Computed values

Crystal; Space group; System; Method; Remark; Hole effective mass mh* harmonically averaged over directions [m₀]
alpha-gallium(III) oxide; -; -2.4% isotropic strain within the (10-10) plane; r2SCAN; doubtful; 1.459
N3Cl; Cmc21; at 4 GPa; r2SCAN; -; 5.400
PbMg2Se2Te; No. 71; uniaxial [001] strain of +0.75%; GLLB-SC; -; 0.163
COTe; No. 160; -; rVV10; -; 1.407